{"compound": "bare ZrN(100)", "system": "ordered monolayer of the carboxylic acid C9H18O2 (R-COOH → RCOO* + ½ H2, R = octyl), 3.18 molecules per nm², 1 per cell", "method": "r2SCAN+rVV10 on rev-vdW-DF2 geometries", "remark": "this kind of calculation missed its lab check; such changes were mostly too negative", "Φ_coated − Φ_uncoated [eV]": 0.17}
{"compound": "clean silver (111) surface", "system": "ordered monolayer of the phosphonic acid C6H2F5O3P (R-PO(OH)2 → RPO3H* + ½ H2, R = pentafluorophenyl), packing density 2.78 molecules/nm², 1 per supercell", "method": "BEEF-vdW on rev-vdW-DF2 geometries", "remark": "this kind of calculation missed its lab check; such changes were mostly too negative", "Φ_coated − Φ_uncoated [eV]": 0.91}
{"compound": "bare tetragonal SrTiO3(001), SrO-ended", "system": "ordered monolayer of the sulfonic acid C12H26O3S (R-SO3H → RSO3* + H*, R = dodecyl, H* on a surface anion), 4.95 molecules per nm², 3 per cell", "method": "BEEF-vdW on rev-vdW-DF2 geometries", "remark": "this kind of calculation missed its lab check; such changes were mostly too negative", "work function shift ΔΦ on coating (vacuum-level step, excluding band bending) [eV]": 2.16}
{"compound": "bare tetragonal W2N(001), of the β-Mo2N type", "system": "ordered monolayer of the amine C4H11N (R-NH2 → RNH2*, R = butyl), 5.46 molecules per nm², 1 per cell", "method": "r2SCAN+rVV10 on rev-vdW-DF2 geometries", "remark": "this kind of calculation missed its lab check; such changes were mostly too negative", "Φ_coated − Φ_uncoated [eV]": -2.49}
{"compound": "bare MgO(100)", "system": "ordered monolayer of the phosphonic acid C12H27O3P (R-PO(OH)2 → RPO3H* + H*, R = dodecyl, H* on a surface anion), 3.79 molecules per nm², 1 per cell", "method": "r2SCAN+rVV10 on rev-vdW-DF2 geometries", "remark": "this kind of calculation missed its lab check; such changes were mostly too negative", "work function shift ΔΦ on coating (vacuum-level step, excluding band bending) [eV]": 1.09}
{"compound": "bare wurtzite ZnO(10-10)", "system": "ordered monolayer of the thiol C2H6S (R-SH → RS* + H*, R = ethyl, H* on a surface anion), 3.98 molecules per nm², 2 per cell", "method": "rev-vdW-DF2", "remark": "this kind of calculation missed its lab check; such changes were mostly too negative", "work function shift ΔΦ on coating (vacuum-level step, excluding band bending) [eV]": -0.68}
{"compound": "bare (010) facet of the β polymorph of Ga₂O₃", "system": "ordered monolayer of the carboxylic acid C11H5F17O2 (R-COOH → RCOO* + H*, R = 1H,1H,2H,2H-perfluorodecyl, H* on a surface anion), packing density 1.46 molecules/nm², 1 per supercell", "method": "r2SCAN+rVV10 on rev-vdW-DF2 geometries", "remark": "this kind of calculation missed its lab check; such changes were mostly too negative", "work function shift ΔΦ on coating (vacuum-level step, excluding band bending) [eV]": -0.67}
{"compound": "hydroxylated α-Al2O3(1-102), with 4.1 terminal OH and 4.1 bridging OH per nm²", "system": "ordered monolayer of the aminosilane C10H17NSi (O-H* + R-SiMe2(NMe2) → O-SiMe2R* + HNMe2, R = phenyl), 2.74 molecules per nm², 2 per cell", "method": "r2SCAN+rVV10 on rev-vdW-DF2 geometries", "remark": "this kind of calculation missed its lab check; such changes were mostly too negative", "work function shift ΔΦ on coating (vacuum-level step, excluding band bending) [eV]": 0.12}
{"compound": "pristine (110) face of NiAl", "system": "ordered monolayer of the phosphonic acid C12H27O3P (R-PO(OH)2 → RPO3* + H2, R = dodecyl), packing density 4.33 molecules/nm², 1 per supercell", "method": "BEEF-vdW on rev-vdW-DF2 geometries", "remark": "this kind of calculation missed its lab check; such changes were mostly too negative", "Φ_coated − Φ_uncoated [eV]": -1.94}
{"compound": "bare Ru(0001)", "system": "ordered monolayer of the thiol C6H6S (R-SH → RS* + ½ H2, R = phenyl), 3.97 molecules per nm², 2 per cell", "method": "BEEF-vdW on rev-vdW-DF2 geometries", "remark": "this kind of calculation missed its lab check; such changes were mostly too negative; a ring has leant over, and binds through its carbons", "Φ_coated − Φ_uncoated [eV]": -1.68}
{"compound": "unpassivated (110) face of rutile-structured TiO₂", "system": "ordered monolayer of the phosphonic acid C12H24F3O3P (R-PO(OH)2 → RPO3H* + H*, R = 12,12,12-trifluorododecyl, H* on a surface anion), packing density 3.92 molecules/nm², 3 per supercell", "method": "optB88-vdW on rev-vdW-DF2 geometries", "remark": "this kind of calculation missed its lab check; sensitive to the slab's thickness; such changes were mostly too negative; not every molecule is bonded to the surface; protons moved, so the layer isn't quite the equation's product", "work function shift ΔΦ on coating (vacuum-level step, excluding band bending) [eV]": -0.24}
{"compound": "bare W(110)", "system": "ordered monolayer of the phosphonic acid C11H26NO3P (R-PO(OH)2 → RPO3H* + ½ H2, R = 11-aminoundecyl), 4.04 molecules per nm², 2 per cell", "method": "rev-vdW-DF2", "remark": "this kind of calculation missed its lab check; such changes were mostly too negative; its size may be too small, as electrons can leak through the layer", "Φ_coated − Φ_uncoated [eV]": -3.55}
{"compound": "bare Cu2O(111)", "system": "ordered monolayer of the carboxylic acid C12H25NO2 (R-COOH → RCOO* + H*, R = 11-aminoundecyl, H* on a surface anion), 3.23 molecules per nm², 1 per cell", "method": "optB88-vdW on rev-vdW-DF2 geometries", "remark": "this kind of calculation missed its lab check; such changes were mostly too negative; a non-stoichiometric surface may be more stable; protons moved, so the layer isn't quite the equation's product; includes a rearrangement of the surface", "work function shift ΔΦ on coating (vacuum-level step, excluding band bending) [eV]": -2.15}
{"compound": "clean copper (110) surface", "system": "ordered monolayer of the carboxylic acid C11H5F17O2 (R-COOH → RCOO* + ½ H2, R = 1H,1H,2H,2H-perfluorodecyl), packing density 2.79 molecules/nm², 1 per supercell", "method": "BEEF-vdW on rev-vdW-DF2 geometries", "remark": "this kind of calculation missed its lab check; such changes were mostly too negative; a thicker slab binds a little more weakly", "Φ_coated − Φ_uncoated [eV]": 0.99}
{"compound": "clean aluminum (111) surface", "system": "ordered monolayer of the phosphonic acid C18H39O3P (R-PO(OH)2 → RPO3H* + ½ H2, R = octadecyl), packing density 3.63 molecules/nm², 1 per supercell", "method": "r2SCAN+rVV10 on rev-vdW-DF2 geometries", "remark": "this kind of calculation missed its lab check; such changes were mostly too negative; a thicker slab binds a little more weakly", "Φ_coated − Φ_uncoated [eV]": -1.77}
{"compound": "bare RuAl(110)", "system": "ordered monolayer of the thiol C11H22S (R-SH → RS* + ½ H2, R = undec-10-enyl), 3.99 molecules per nm², 1 per cell", "method": "r2SCAN+rVV10 on rev-vdW-DF2 geometries", "remark": "this kind of calculation missed its lab check; r2SCAN+rVV10's magnetism here may be an artefact; such changes were mostly too negative", "Φ_coated − Φ_uncoated [eV]": -0.96}